DFT results

amorphous InGaZnO4, O atom (bonded to 2 Ga and 1 Zn; 3.70 Å from the defect) at an O vacancy holding one H (charge +1; as H on metal; the missing O was bonded to 2 Ga and 2 Zn; nearest metals Zn at 1.7 Å, Ga at 1.7 Å, Ga at 2.3 Å, Zn at 2.6 Å and Zn at 3.6 Å) by LAK on r²SCAN geometries (remark: such values missed their lab check; a learned potential made the glass) => ¹⁷O quadrupole coupling constant (C_Q) 4.45 MHz
clean (110) facet of W, reaction [C11H19O2]* + Hf(NMe2)4 → NMe2* + [C11H19O2]Hf(NMe2)3* (Hf(NMe2)4 = tetrakis(dimethylamido)hafnium) at a full inhibitor layer of 2,2,6,6-tetramethyl-3,5-heptanedione (enol) (bound by Hthd → C11H19O2* + ½ H2; 1.3 per nm²), 10 Pa gas pressure, 1.48 nm² cell by transition-state theory on rev-vdW-DF2//r²SCAN+rVV10 (remark: not checked against measurements; from a constrained structure, not a true saddle; the final products' energy is unknown; with estimated vibrations) => base-10 logarithm of the per-site net rate in s⁻¹ at 150 °C, assuming no competing reactions -58.4, base-10 logarithm of the per-site net rate in s⁻¹ at 250 °C, assuming no competing reactions -48.6, base-10 logarithm of the per-site net rate in s⁻¹ at 350 °C, assuming no competing reactions -41.8
gas-phase dissociation Ti(NHMe)(OMe)3 → Ti(OMe)3 + NHMe by PBE0-D3(BJ)//ωB97X-D3(BJ) (remark: not checked against measurements) => bond strength (BDE, 0 K) 3.06 eV
dipalladium silicide (space group P-62m), Si excess of 0.2 at.% by r²SCAN + transition-state theory with r²SCAN vibrations (remark: this method missed its lab check on diffusion in compounds; the vibrations may not be converged with the k-points; the crystal distorts easily, so it may depend on the cell; may be far off, as the crystal is nearly unstable; a lower path may exist) => log10[Df.u. (cm² s⁻¹)] for net mass transport, not tracer diffusion, at 100 °C, ∥ c -22.1, log10[Df.u. (cm² s⁻¹)] for net mass transport, not tracer diffusion, at 300 °C, ∥ c -15.3, log10[Df.u. (cm² s⁻¹)] for net mass transport, not tracer diffusion, at 400 °C, ∥ c -13.5, D0 for net transport of whole formula units (not tracer), ∥ c 0.002 cm²/s
amorphous indium zinc oxide with an atomic In:Zn ratio of 1:3, Zn atom (bonded to 4 O at 1.92 to 2.18 Å), pristine, quenched model 3 by r²SCAN with semicore states (remark: such values missed their lab check; a learned potential made the glass) => zinc-67 quadrupolar coupling C_Q 29.3 MHz
the reaction NH3* + F* → NH2* + HF* on Ru/Si-terminated CsCl-type RuSi(110) by RPBE//rev-vdW-DF2 (remark: not checked against measurements) => ΔE_rxn (species adsorbed separately) 1.27 eV
elementary step Ru(acac)2* + H* → Ru(acac)* + acacH* over Ru(0001), Hacac: acetylacetone (enol), acac: acetylacetonate by rev-vdW-DF2 (remark: the saddle is only one stage's, and another may be higher; DFT didn't follow the whole path) => Ru-O bond length in the transition state (breaking bond) 2.13 Å, O–H distance in the transition state, forming bond 1.00 Å, magnitude of the TS imaginary frequency with the slab atoms held fixed 31 cm^-1, transition-state net Bader charge of the adsorbate -0.62 e, ΔZPE‡ (forward) 0.10 eV
gas-phase dissociative attachment (e + SnCl(NH2) → NH2⁻ + SnCl) by CCSD(T)//ωB97X-D3(BJ) (remark: not checked against measurements) => thermochemical threshold at 0 K 2.56 eV
WF6 adsorbed on amorphous HfO2 (F: 6.7 nm⁻²), not dissociated, surface concentration 0.84E14 cm-2 by RPBE-D3//r²SCAN+rVV10 (remark: not checked against measurements; one small patch, and a learned potential made the glass; the surface is metastable, as it has a lower form; a bond of the surface opens) => E_ads (negative for stable adsorption) -0.38 eV
low-cristobalite SiO2 (101) facet terminated by single silanols at 4.9/nm² by PBEsol ΔSCF on r²SCAN+rVV10 geometries (remark: its lab check passed, but had no case like this) => Si 2p3/2 core-electron binding energy (CEBE) in the slab interior at ~4 Å depth, referred to vacuum and anchored to one measured line 108.40 eV, O 1s core-electron binding energy (CEBE) in the slab interior at ~4 Å depth, referred to vacuum and anchored to one measured line 537.94 eV
diamond cubic elemental silicon, substitutional gold next to a hydrogen interstitial, charge -1, spin 1/2, about C1 symmetry, nucleus: Si with 4 Si at 2.36 to 2.37 Å, 7.72 Å from the atom with the most spin by r²SCAN on HSE06 geometries (remark: the isotropic part lacks core polarization) => ²⁹Si a_iso -28.5 MHz, anisotropic part b of the silicon-29 hyperfine interaction (where A∥ = a + 2b) -4.16 MHz
solid Tl(Me)3, molecular crystal, space group P-1 by r²SCAN-D4//rev-vdW-DF2 (remark: the same calculation in rev-vdW-DF2 missed its lab check on differences between like compounds; melting and decomposition are ignored; this method overstates metal-organics' vapor pressures, on average over tenfold) => log10 of the vapor pressure in Pa at -75 °C -1.8, log10 of the vapor pressure in Pa at -25 °C 1.6, log10 of the vapor pressure in Pa at 25 °C 3.8, sublimation temperature at 1 Torr vapor pressure 259 K